Simulation summary

amorphous InGaZnO4, O atom (of a hydroxyl; neighbours Zn at 1.94 Å (which has 4 O), In at 2.15 Å (5 O), In at 2.30 Å (5 O); H at 1.016 Å; 1.02 Å from the defect) at interstitial H (charge +1; as a hydroxyl; nearest metals In at 2.5 Å, Ga at 2.5 Å, Zn at 2.5 Å, In at 2.5 Å and In at 3.0 Å); r2SCAN ΔSCF (remark: a learned potential made the glass; without the cell's charged background, about 0.2 eV higher per unit of positive charge); core-level O 1s binding-energy shift (relative to its element's mean in the defect-free film): 1.45 eV